{"formula": "In2B3As2Sb3", "sg": "Cm, No. 8", "xc": "GGA-PBEsol", "mean atomic volume [Å3/atom]": 20.3}